Computed values

- the gas-phase dissociative electron attachment e⁻ + Si(allyl)Me3 → Si(allyl)Me2⁻ (rearranged) + CH3: r²SCAN-D4//ωB97X-D3(BJ) (remark: not checked against measurements) thermochemical onset at 0 K 2.68 eV
- gas-phase dissociative electron attachment e⁻ + InH(OEt) → In(OEt) + H⁻: r²SCAN-D4//ωB97X-D3(BJ) (remark: not checked against measurements) thermochemical onset at 0 K 0.35 eV
- the gas-phase dissociative ionization e⁻ + TeO2F → TeO2⁺ + F + 2 e⁻: PBE0-D3(BJ)//ωB97X-D3(BJ) (remark: not checked against measurements) thermochemical onset at 0 K 13.21 eV
- dissociative electron ionisation of isolated Ru(PF3)2 (products: Ru(PF3), PF3⁺, 2 e⁻): ωB97M-V//ωB97X-D3(BJ) (remark: not checked against measurements; a ground state's spin is unsure) thermochemical onset at 0 K 12.92 eV
- the gas-phase ion-pair formation e⁻ + AsBr → As⁺ + Br⁻ + e⁻: r²SCAN-D4//ωB97X-D3(BJ) (remark: not checked against measurements; an atom's spin-orbit lowering may be too small) thermochemical onset at 0 K 9.46 eV
- the gas-phase dissociative electron attachment e⁻ + PbF → Pb⁻ + F: ωB97M-V//ωB97X-D3(BJ) (remark: not checked against measurements) thermochemical onset at 0 K 3.71 eV
- gas-phase dissociative ionization e⁻ + InMeF2 → InMeF + F⁺ + 2 e⁻: B2GP-PLYP-D3(BJ)//ωB97X-D3(BJ) (remark: not checked against measurements) thermochemical onset at 0 K 22.09 eV
- ion-pair process e⁻ + Si(CF3)Cl3 → [SiCl3]⁻ + [CF3]⁺ + e⁻ (gas phase): r²SCAN-D4//ωB97X-D3(BJ) (remark: not checked against measurements) thermochemical onset at 0 K 9.72 eV